Simulation summary

Task: estimate the r²SCAN+rVV10 result for tricarbonyl(2,3-dimethylbutadiene)ruthenium adsorbed on a full inhibitor layer of bis(dimethylamino)dimethylsilane (bound by SiMe2(NMe2)2 → SiC6H17N2* + ½ H2; 1.9 per nm²) on bare (0001) face of ruthenium (1.57 nm² cell).
Answer: shortest distance from the molecule's O to an inhibitor's H 2.51 Å, height of the precursor's Ru above the undisturbed layer's top heavy atom 1.5 Å and net Bader charge of the adsorbed molecule -0.03 e

Task: estimate the r²SCAN+rVV10 result for Mo(CO)6 adsorbed on a full inhibitor layer of 1-hexyne (bound by BuCCH → C6H9* + ½ H2; 5.9 per nm²) on bare (110) face of molybdenum (1.54 nm² cell).
Answer: shortest distance from the molecule's O to an inhibitor's H 2.66 Å, height of the precursor's Mo above the undisturbed layer's top heavy atom 3.6 Å and net Bader charge of the adsorbed molecule -0.02 e

Task: estimate the r²SCAN+rVV10 result for MoO2Cl2 adsorbed on a full inhibitor layer of aniline (bound by aniline → C6H6N* + H*; 1.4 per nm²) on SiO2 (amorphous, dried, strained exposed Si, 1.4 free OH/nm²) (1.45 nm² cell) (remark: one patch of a glass that a learned potential made; the slab has a lower form).
Answer: shortest distance from the molecule's O to an inhibitor's H 2.27 Å, shortest distance from the molecule's O to the surface's H 1.84 Å, shortest distance from the molecule's Mo to the surface's O 2.33 Å, height of the precursor's Mo above the undisturbed layer's top heavy atom -0.3 Å and net Bader charge of the adsorbed molecule -0.10 e

Q: What does r²SCAN+rVV10 give for tricarbonyl(cycloheptatriene)molybdenum adsorbed on a full inhibitor layer of acetic acid (bound by AcOH + NH2* → C2H3O2* + NH3; 4.3 per nm²), less one molecule per cell, on amorphous Si3N4 surface with 4.3 NH2 nm⁻² and 4.3 NH nm⁻² (1.16 nm² cell) (remark: one patch of a glass that a learned potential made; the slab has a lower form)?
A: The shortest distance from the molecule's O to an inhibitor's H is 2.38 Å, the height of the precursor's Mo above the undisturbed layer's top heavy atom is 1.3 Å and the net Bader charge of the adsorbed molecule is -0.01 e.

Q: What does r²SCAN+rVV10 give for methoxo(methyl)bis(methylcyclopentadienyl)hafnium adsorbed on a full inhibitor layer of acetylacetone (enol) (bound by Hacac + OH* → C5H7O2* + H2O; 3.3 per nm²), less one molecule per cell, on amorphous HfO2 with 6.7×10¹⁴ OH/cm² (1.19 nm² cell) (remark: one patch of a glass that a learned potential made)?
A: The shortest distance from the molecule's O to an inhibitor's H is 2.29 Å, the height of the precursor's Hf above the undisturbed layer's top heavy atom is 1.7 Å and the net Bader charge of the adsorbed molecule is 0.00 e.

Q: What does r²SCAN+rVV10 give for tricarbonyl(trimethylenemethane)ruthenium adsorbed on a full inhibitor layer of trimethoxy(propyl)silane (bound by Si(nPr)(OMe)3 + H* → SiC5H13O2* + CH4O; 2.3 per nm²) on hydroxylated monoclinic ZrO2(-111), with 4.5 bridging OH per nm² (1.33 nm² cell)?
A: The shortest distance from the molecule's O to an inhibitor's H is 2.54 Å, the height of the precursor's Ru above the undisturbed layer's top heavy atom is 1.6 Å and the net Bader charge of the adsorbed molecule is -0.01 e.

Task: estimate the r²SCAN+rVV10 result for Mo(CO)6 adsorbed on a full inhibitor layer of butanal (bound by butanal → C4H7O* + ½ H2; 4.0 per nm²) on bare W(110) (1.48 nm² cell).
Answer: shortest distance from the molecule's O to an inhibitor's H 2.49 Å, height of the precursor's Mo above the undisturbed layer's top heavy atom 2.1 Å and net Bader charge of the adsorbed molecule -0.03 e

Task: estimate the r²SCAN+rVV10 result for tricarbonyl(trimethylenemethane)ruthenium adsorbed on a full inhibitor layer of 1,3-dimethylimidazol-2-ylidene (bound by IMe → C5H7N2* + ½ H2; 3.4 per nm²) on bare (111) face of copper (1.48 nm² cell).
Answer: shortest distance from the molecule's O to an inhibitor's H 2.38 Å, height of the precursor's Ru above the undisturbed layer's top heavy atom 2.4 Å and net Bader charge of the adsorbed molecule -0.08 e